Crystal & Symmetry & Case & Functional & Remark & Result \\
\hline
ordered Zr$_{0.5}$Ti$_{0.5}$GeSi(100) slab & C2 & 6.6 Å film & r2SCAN meta-GGA & - & work function 4.1 eV \\
Cu3Ge & P-6m2 & - & DFT-LDA & - & density of states within about 0.4 eV of the Fermi level 0.331 states/eV per atom \\
MoSSe & P-3m1 & sheet, 3 layers & DFT-LDA & doubtful & ionization potential 5.5 eV \\
HfSnSe4 & P-3m1 & - & PBE+D3(BJ) & - & lattice constant a 3.771 Å; lattice constant c 12.19 Å \\